SrFeIrO5 (P-1, No. 2) by r2SCAN+U (remark: without LO-TO splitting) -> top optical phonon 750 cm⁻¹
MgMnInO4 (P4122, No. 91) by r2SCAN+U (remark: without LO-TO splitting) -> top optical phonon 694 cm⁻¹